DFT results

| compound | case | theory | remark | shorter active Ru-C distance in the transition state [Å] | longer reacting Ru–C bond distance at the saddle point [Å] |
|---|---|---|---|---|---|
| bare Ru(0001) | reaction Ru(chd)(CO)3 → Ru(chd)(CO)2* + CO* (Ru(chd)(CO)3 = tricarbonyl(1,3-cyclohexadiene)ruthenium) at a full inhibitor layer of butanethiol (bound by BuSH → C4H9S* + ½ H2; 5.7 per nm²), less one molecule per cell,, 1.57 nm² cell | r2SCAN+rVV10 | other bonds change too; the inhibitors move aside, over an unknown barrier | 1.89 | 2.46 |